Calculated properties

## polar orthorhombic (Pca21) ZrO2 with Ce on 6.25% of the cation sites, with the dopants filling adjacent cation planes in turn, normal to the polar phase's b axis, stress-free, Zr30Ce2O64 cell
r2SCAN+rVV10 results
ECN of Ce: 6.8
average bond length of Ce: 2.268 angstrom
ECN of Zr: 6.7
average bond length of Zr: 2.149 angstrom
ECN of O: 3.4
average bond length of O: 2.153 angstrom

## nonpolar orthorhombic Pbcn polymorph of HfO2 at an Ce cation fraction of 6.25%, εxx = εyy = -2% referred to the polar phase's (001) plane, this phase's own lowest-energy orientation, one SQS realization, Hf30Ce2O64
r2SCAN+rVV10 results
ECN of Ce: 5.8
average bond length of Ce: 2.224 angstrom
ECN of Hf: 5.8
average bond length of Hf: 2.077 angstrom
ECN of O: 2.9
average bond length of O: 2.083 angstrom

## cerium-doped HfO2 in the polar Pca2_1 phase, Ce on 6.25% of cation sites, 0 GPa, Hf30Ce2O64 quasirandom supercell, single configuration
r2SCAN+rVV10 results
ECN of Ce: 6.7
average bond length of Ce: 2.260 angstrom
ECN of Hf: 6.8
average bond length of Hf: 2.134 angstrom
ECN of O: 3.4
average bond length of O: 2.138 angstrom

## cerium-doped Hf0.5Zr0.5O2 in the polar Pca2_1 phase, Ce on 6.25% of cation sites, (001) film, εxx = εyy = -3%, single SQS cell (Hf15Zr15Ce2O64)
r2SCAN+rVV10 results
ECN of Ce: 6.6
average bond length of Ce: 2.237 angstrom
ECN of Hf: 6.8
average bond length of Hf: 2.112 angstrom
ECN of Zr: 6.8
average bond length of Zr: 2.123 angstrom